Simulation summary

ωB97M-V//ωB97X-D3(BJ) gives gaseous InMe(dmp) (name: (3-dimethylaminopropyl)(methyl)indium) an In 5p component of the MO hosting the attached electron after geometry relaxation of the anion of 39 %, an In 5s component of the MO hosting the attached electron after geometry relaxation of the anion of 30 %, a C 2p component of the MO hosting the attached electron after geometry relaxation of the anion of 19 %, a H 1s component of the MO hosting the attached electron after geometry relaxation of the anion of 4 %, a C 2s component of the MO hosting the attached electron after geometry relaxation of the anion of 4 % and an excess-electron MO fraction outside the free atoms' occupied AO shells (optimized anion) of 5 %.
ωB97M-V//ωB97X-D3(BJ) predicts that gaseous In(CF3) (name: (trifluoromethyl)indium) has an In 5p component of the MO hosting the attached electron after geometry relaxation of the anion of 96 % and an RMS radius of the excess-electron orbital in the relaxed anion of 2.6 Å.
ωB97M-V//ωB97X-D3(BJ) gives gaseous InMe(SiMe3) (name: methyl(trimethylsilyl)indium) an In 5p component of the MO hosting the attached electron after geometry relaxation of the anion of 43 %, an In 5s component of the MO hosting the attached electron after geometry relaxation of the anion of 25 %, a Si 3p component of the MO hosting the attached electron after geometry relaxation of the anion of 10 %, a C 2p component of the MO hosting the attached electron after geometry relaxation of the anion of 8 %, an excess-electron MO fraction outside the free atoms' occupied AO shells (optimized anion) of 5 % and an RMS radius of the excess-electron orbital in the relaxed anion of 2.4 Å.
ωB97M-V//ωB97X-D3(BJ) predicts that gaseous InHEt2 (name: diethylhydridoindium) has an In 5p component of the MO hosting the attached electron after geometry relaxation of the anion of 62 %, an In 5s component of the MO hosting the attached electron after geometry relaxation of the anion of 16 %, a C 2p component of the MO hosting the attached electron after geometry relaxation of the anion of 7 %, a H 1s component of the MO hosting the attached electron after geometry relaxation of the anion of 7 %, an excess-electron MO fraction outside the free atoms' occupied AO shells (optimized anion) of 6 % and an RMS radius of the excess-electron orbital in the relaxed anion of 2.2 Å.
ωB97M-V//ωB97X-D3(BJ) predicts that gaseous InMe2Et (name: ethyldimethylindium) has an In 5p component of the MO hosting the attached electron after geometry relaxation of the anion of 55 %, an In 5s component of the MO hosting the attached electron after geometry relaxation of the anion of 18 %, a C 2p component of the MO hosting the attached electron after geometry relaxation of the anion of 10 %, a H 1s component of the MO hosting the attached electron after geometry relaxation of the anion of 6 %, an excess-electron MO fraction outside the free atoms' occupied AO shells (optimized anion) of 8 % and an RMS radius of the excess-electron orbital in the relaxed anion of 2.4 Å.